Hg2Zn3S2Te3 (R3m, no. 160), applied [1-100]–[11-20] shear of +1.5%
functional: Stillinger-Weber (force field)
lowest optical-branch frequency at the BZ center (negative for an imaginary mode): 28.60 cm⁻¹